DFT results

Crystal & Symmetry & Case & Method & Remark & Result \\
\hline
Ba$_2$P$_2$S$_6$ (barium hexathiodiphosphate(IV)) & P-1, #2 & (101) slab & r2SCAN+rVV10 & - & surface energy 0.33 J m-2 \\
MgTaRu$_2$ & Fm-3m, #225 & - & r²SCAN & - & magnetization M 0.00 Bohr magnetons per atom \\
Er$_3$As$_5$O$_{12}$ & P1, #1 & (10-2) slab & r²SCAN & - & surface energy 0.75 J m-2 \\
CuTa15Si6N24 & P-62m & - & r2SCAN, from the elastic constants & - & polycrystalline P-wave velocity V$_P$ 5.85 km s⁻¹; polycrystalline transverse sound velocity 3.06 km s⁻¹; elastic Debye temperature 417 K \\
SrTa$_{19}$Ru$_{10}$ & P4/mmm, #123 & - & r²SCAN & - & V/N 16.9 A^3/atom \\
Rb$_3$Na$_2$CuSb$_2$ & R-3m, #166 & - & r2SCAN+rVV10 & - & calculated band-gap energy 1.33 eV \\
Y$_3$Zr$_2$Sn$_2$Sb & I4/mmm, #139 & - & r²SCAN & - & calculated density 6.11 g/cm^3; energy above the lowest-energy combination of other phases 17 meV/atom; E$_{coh}$ per atom 4.96 eV/atom; density of states at the Fermi energy 0.54 per eV per atom \\
Sr$_3$Ir$_2$O$_9$ & R-3c, #167 & - & r²SCAN & - & V/N 13.0 A^3/atom \\
FeSi (iron monosilicide) & C2/m, #12 & (31-2) slab & r²SCAN & - & surface energy 1.91 J m-2 \\
Ba$_2$PbWO$_6$ & C2/m, #12 & - & HSEsol & - & ΔE$_f$ -2.41 eV/atom \\
Ga$_3$AsS$_3$ & Pc, #7 & - & HSE06 & - & calculated smallest direct gap 2.72 eV \\
SiNH & R3m, #160 & - & r2SCAN+rVV10 & - & bulk elastic modulus 66 GPa \\
CdGa$_2$GeN$_4$ & I-42m, #121 & - & r²SCAN & - & ε$_∞$ (r2SCAN) 6.01 \\
Ca$_2$Hg$_5$In & Amm2, #38 & (001) slab & r²SCAN & on the CaIn side of (001), C next to Ca, O to Ca and In & dissociative adsorption barrier of gas-phase CO$_2$ (r2SCAN) 0.38 eV; activation barrier E$_a$ for CO$_2$(ads) dissociation calculated with the r2SCAN functional 1.05 eV; energy of the CO$_2$ dissociation transition state with the r2SCAN functional 0.38 eV; final-state energy for CO$_2$ dissociation onto adjacent sites (r2SCAN) 0.12 eV \\
CeZr$_5$C$_4$N$_2$ & P2$_1$/m, #11 & - & GGA-PBEsol & - & shear modulus 152 GPa; Young's modulus of elasticity 372 GPa \\
YGaO$_3$ & Pnma, #62 & - & HSE06 & - & calculated band-gap energy 4.73 eV \\